First-principles data

r2SCAN+U predicts that orthorhombic VY3O6 (Cmc21) has a modulus of rigidity of 64 GPa and an elastic modulus (E) of 167 GPa.

r2SCAN+rVV10 gives triclinic RbH3P2O6 (P-1) a net magnetization of 0.00 Bohr magnetons per atom.

r²SCAN gives HfSiS (P4/nmm) a net magnetization of 0.00 Bohr magnetons per atom.

HSE06 predicts that monoclinic BaHfP2O8 (C2/m) has a calculated Eg of 6.91 eV.

r²SCAN predicts that A15 triniobium germanide(110) surface (Pm-3n) has an E_surf of 2.05 J m⁻².

As measured, KZnF3 (Pm-3m) has a bulk modulus of 79.97 GPa (cubic perovskite, 295 K, adiabatic, from single-crystal elastic constants, ultrasonic pulse). r²SCAN gives perovskite potassium zinc trifluoride (Pm-3m) a bulk modulus B0 of 85 GPa.

r²SCAN gives cubic Co7Fe9 (Pm-3m) an atomic volume of 11.4 A^3/atom.

diffusion Monte Carlo on cohesion (with LDA's fixed nodes, against r2SCAN+rVV10) predicts that orthorhombic aluminium thiophosphate (AlPS4) (P222) has a change in cohesive energy on going from DFT to diffusion QMC of -0.14 eV per atom.